At the r²SCAN+rVV10 level, the reaction H2S(g) → SH* + H* (dissociative adsorption) at the two atoms of one dimer (bare Si and bare Si) on unpassivated, adsorbate-free Si(001) surface, 2×1 (surface supercell of 2.36 nm²) shows a d(S–Si) at the TS (bond formed) of 2.32 Å, a d(H–Si) at the TS (bond formed) of 2.07 Å, a d(S–H) at the TS (bond cleaved) of 1.52 Å and a lower limit of the transition-state imaginary frequency of 531 cm⁻¹.